rev-vdW-DF2 predicts that Bi3AsSe6 in R3m (remark: doubtful: it includes the strain energy of another functional's geometry) has a formation enthalpy of -0.3 eV per atom.
r2SCAN+D3(BJ) gives K4SeSO6 in P3m1 (-3% biaxial strain in the (0001) plane) an E(ε) − E(0) of 6.988 meV/atom and a mean biaxial stress (tension positive) of -2.107 GPa.
DFT-LDA gives Ir₂Rh₂Cu in No. 8 a V/N of 13 Å³/atom.
DFT-LDA gives BaLaZn₂Si₂ in No. 12 a density of states within about 0.4 eV of the Fermi energy of 0.541 states/eV per atom.
SevenNet-0 (machine-learned potential) predicts that Hf₂RuSi₂ in No. 71 has a lowest zone-center optical phonon frequency (negative if imaginary) of 78.61 cm-1.
r2SCAN meta-GGA gives K3NaMoWO8 in P3m1 (+1% uniaxial strain along [11-20]) a calculated minimum direct band gap of 5.058 eV.
DFT (PBEsol) gives Rb2SeCl4IBr in I4mm (+2.4% biaxial strain in the (110) plane) an E(ε) − E(0) of 2.090 meV/atom and a mean biaxial stress (tension positive) of 0.419 GPa.
HSE06 hybrid DFT predicts that PbGe₃ in No. 122 has a density of states within about 0.4 eV of the Fermi energy of 0.046 states/eV per atom.
r2SCAN meta-GGA predicts that Nb₃IrRu₂ in No. 123 has a density of states within about 0.2 eV of the Fermi energy of 0.774 states/eV per atom.
HSE12s+SOC predicts that CaYPt2 in Fm-3m has a calculated bandgap energy of 0.0 eV.
PET-OMat-S+D3(BJ) (machine-learned potential) gives Zn4Sn3GeN8 in P1 (at 5 GPa) a lowest zone-center optical phonon frequency (negative if imaginary) of 97.00 cm-1.
r2SCAN meta-GGA predicts that Heusler Co₂FeSn has a V/N of 13 Å³/atom.
HISS gives Ca₄Pt in No. 221 (on the lattice of Ca4Ni) a lowest zone-center optical phonon frequency (negative if imaginary) of 53.01 cm-1.
vdW-DF-cx predicts that Sr₂AuCu in No. 225 has a V/N of 26 Å³/atom.
vdW-DF3-opt1 predicts that Ti₆InGaN₂ in No. 225 has a density of states within about 0.4 eV of the Fermi energy of 1.092 states/eV per atom and a maximum phonon frequency at Γ (simulation cell) of 632.1 cm-1.
DFT (PBEsol) predicts that Cs₂GaScO₄ in No. 10 has an isotropic aggregate V_S of 2.817 km s⁻¹ and a Θ_D (elastic) of 379.0 K.